First-principles data

Within r²SCAN+rVV10//rev-vdW-DF2, the reaction Ru(cod)(CO)2* → Ru(CO)2* + cod* on Ru(0001) (cod: 1,5-cyclooctadiene) (remark: the same calculation in rev-vdW-DF2 missed its lab check; a much lower path may exist; DFT didn't follow the whole path; the saddle is mainly another motion than the bond's breaking) is found to have a forward barrier Ea,fwd, referenced to the adsorbed reactant of 1.86 eV. the reaction Mo(Cp)* → Mo* + (Cp)* on Mo(321) was studied in rev-vdW-DF2 (remark: this method missed its lab check), where its forward barrier Ea,fwd, referenced to the adsorbed reactant equals 0.37 eV.